Computed values

At the DFT-r2SCAN level, a neutral tungsten monovacancy (next to 2 Ge and 8 Si) in W3MoGeSi7 in Imm2, no. 44 (36-atom host supercell, chemical potentials taken from the elemental phases) shows a defect formation energy of 2.98 eV.

According to MACE-MPA-0 (machine-learned potential), a neutral indium monovacancy (site 2 of 4) in In4Ga3BP8 in P2, no. 3 (32-atom host supercell, chemical potentials taken from the elemental phases) has a defect formation energy of 2.27 eV.

According to vdW-DF2, a neutral gallium monovacancy (next to 2 S and 2 Se) in GaSeS in P1, no. 1 (36-atom host supercell, chemical potentials taken from the elemental phases) (remark: doubtful: it includes the strain energy of another functional's geometry) has a defect formation energy of 1.46 eV.

At the DFT-r2SCAN level, a neutral molybdenum monovacancy (site 3 of 4) in TaMo3 in P4/mmm, no. 123 (supercell size: 32 atoms, chemical potential limit: Mo-rich) shows a defect formation energy of 4.18 eV.

According to r²SCAN+D4, a neutral aluminum monovacancy (site 1 of 2) in ordered Ga0.75Al0.25As in R3m, no. 160 (48-atom host supercell, chemical potentials taken from the elemental phases) (remark: doubtful: it includes the strain energy of another functional's geometry) has a defect formation energy of 4.41 eV.

At the DFT-r2SCAN level, a neutral yttrium monovacancy in LaY2Fe9 in R-3m, no. 166 (36-atom host supercell, chemical potentials taken from the elemental phases) (remark: doubtful: it includes the strain energy of another functional's geometry) shows a defect formation energy of 2.25 eV.

At the r²SCAN+SOC level, a neutral Mg vacancy (11-fold site) in BaMg6Zn4 in P-6m2 (33-atom cell, from the pure elements) (remark: doubtful: it includes the strain energy of another functional's geometry) shows a defect formation energy of 1.41 eV.

According to r²SCAN+rVV10, neutral antisite arsenic on the nickel sublattice in Zr3Ni4Sb2As2 in Fmm2, no. 42 (33-atom host supercell, chemical potentials taken from the elemental phases) (remark: doubtful: it includes the strain energy of another functional's geometry) has a defect formation energy of 1.76 eV.